{"compound": "BaNi3(11-20)", "space_group": "P63/mmc", "system": "10.2 Å film", "method": "PET-OMat-S (machine-learned potential)", "surface energy [J/m²]": 1.05}
{"compound": "Mg2Cu3P(10-10)", "space_group": "P63/mmc", "system": "4.3 Å film", "method": "DFT-r2SCAN", "surface energy [J/m²]": 1.18}
{"compound": "Y3CoTe(110)", "space_group": "P21/m", "system": "6.9 Å film", "method": "MACE-MPA-0 (machine-learned potential)", "surface energy [J/m²]": 0.90}
{"compound": "ScRh4Ga3(10-10)", "space_group": "R-3m", "system": "5.0 Å film", "method": "DFT-HSE06", "remark": "doubtful: it includes the strain energy of another functional's geometry", "surface energy [J/m²]": 1.96}
{"compound": "RaBe2P2(100)", "space_group": "I4/mmm", "system": "5.6 Å film", "method": "PET-MAD-S 1.6 (machine-learned potential)", "surface energy [J/m²]": 0.86}
{"compound": "BaAuO2", "space_group": "P63/mmc", "system": "(11-20) surface, 8.4 Å film", "method": "DFT-PBEsol", "surface energy [J/m²]": 0.39}
{"compound": "Ti6CO2", "space_group": "Pnnm", "system": "(001) surface, 4.4 Å film", "method": "DFT-r2SCAN", "surface energy [J/m²]": 2.05}
{"compound": "CuBSe2(010)", "space_group": "Pna21", "system": "11.0 Å film", "method": "DFT-r2SCAN", "surface energy [J/m²]": 0.25}
{"compound": "Au2Cu8Ge(100)", "space_group": "C2/m", "system": "12.6 Å film", "method": "MACE-MPA-0 (machine-learned potential)", "surface energy [J/m²]": 0.92}
{"compound": "Hf2Co3Ge(10-10)", "space_group": "P63/mmc", "system": "4.3 Å film", "method": "optPBE-vdW", "remark": "doubtful: it includes the strain energy of another functional's geometry", "surface energy [J/m²]": 2.41}
{"compound": "Au2AgZn", "space_group": "R-3m", "system": "(11-20) surface, 8.6 Å film", "method": "vdW-DF3-opt2", "remark": "doubtful: it includes the strain energy of another functional's geometry", "surface energy [J/m²]": 1.14}
{"compound": "TiMoN2", "space_group": "P-3m1", "system": "(10-10) surface, 7.4 Å film", "method": "DFT (LDA)", "remark": "doubtful: it includes the strain energy of another functional's geometry", "surface energy [J/m²]": 2.46}
{"compound": "SrSn5(010)", "space_group": "Immm", "system": "13.9 Å film", "method": "DFT-PBEsol", "surface energy [J/m²]": 0.70}
{"compound": "Cu5Ge", "space_group": "C2/m", "system": "(100) surface, 3.8 Å film", "method": "DFT (LDA)", "remark": "doubtful: it includes the strain energy of another functional's geometry", "surface energy [J/m²]": 1.86}
{"compound": "La3NiIn3Ge2(10-10)", "space_group": "P-62m", "system": "12.9 Å film", "method": "MACE-MPA-0 (machine-learned potential)", "surface energy [J/m²]": 0.75}
{"compound": "Sc4AgIn2Ga", "space_group": "R-3m", "system": "(10-10) surface, 5.6 Å film", "method": "WC", "remark": "doubtful: it includes the strain energy of another functional's geometry", "surface energy [J/m²]": 1.40}
{"compound": "orthorhombic nickel monogermanide(010)", "system": "5.1 Å film", "method": "MACE-MPA-0 (machine-learned potential)", "surface energy [J/m²]": 1.37}
{"compound": "LaZn2GaAl(100)", "space_group": "Imm2", "system": "10.5 Å film", "method": "r²SCAN+SOC", "surface energy [J/m²]": 1.29}
{"compound": "Rb2TiF5(010)", "space_group": "Immm", "system": "12.6 Å film", "method": "SevenNet-l3i5 (machine-learned potential)", "surface energy [J/m²]": 0.36}
{"compound": "Mg5ZnO6(110)", "space_group": "P-4m2", "system": "4.0 Å film", "method": "DFT (LDA)", "remark": "doubtful: it includes the strain energy of another functional's geometry", "surface energy [J/m²]": 1.29}
{"compound": "V4Cr3(010)", "space_group": "Cm", "system": "4.3 Å film", "method": "DFT-HSE06", "remark": "doubtful: it includes the strain energy of another functional's geometry", "surface energy [J/m²]": 3.26}
{"compound": "HfFeNiSi2", "space_group": "I-4m2", "system": "(100) surface, 5.5 Å film", "method": "DFT-r2SCAN", "remark": "doubtful", "surface energy [J/m²]": 2.36}
{"compound": "Cs2PbSn2Te4(010)", "space_group": "C2/m", "system": "6.6 Å film", "method": "DFT-HSE06", "surface energy [J/m²]": 0.25}
{"compound": "TiNbNi2Zn2(11-20)", "space_group": "P-3m1", "system": "8.5 Å film", "method": "HSE12", "remark": "doubtful: it includes the strain energy of another functional's geometry", "surface energy [J/m²]": 2.27}
{"compound": "CoCu2Al8(001)", "space_group": "C2/m", "system": "9.9 Å film", "method": "DFT-r2SCAN", "surface energy [J/m²]": 1.11}
{"compound": "Ag5Cu4(010)", "space_group": "Fmm2", "system": "11.8 Å film", "method": "DFT-PBEsol", "surface energy [J/m²]": 1.21}
{"compound": "CaRuCoAs2(100)", "space_group": "I-4m2", "system": "5.9 Å film", "method": "HSE12s", "remark": "doubtful: it includes the strain energy of another functional's geometry", "surface energy [J/m²]": 1.48}
{"compound": "Co3PdNi2(11-20)", "space_group": "P-6m2", "system": "7.6 Å film", "method": "DFT-PBEsol", "surface energy [J/m²]": 2.45}
{"compound": "BaPdGe2", "space_group": "R-3m", "system": "(11-20) surface, 8.6 Å film", "method": "DFT-HSE06", "remark": "doubtful: it includes the strain energy of another functional's geometry", "surface energy [J/m²]": 0.69}
{"compound": "Pt2AuTe3(0001)", "space_group": "P-3m1", "system": "5.1 Å film", "method": "SOGGA", "remark": "doubtful: it includes the strain energy of another functional's geometry", "surface energy [J/m²]": 0.38}
{"compound": "ScNbC2", "space_group": "P63/mmc", "system": "(11-20) surface, 8.0 Å film", "method": "DFT-PBEsol", "surface energy [J/m²]": 2.93}
{"compound": "VWGe4(110)", "space_group": "C2/m", "system": "12.2 Å film", "method": "PET-MAD-S 1.6 (machine-learned potential)", "surface energy [J/m²]": 1.59}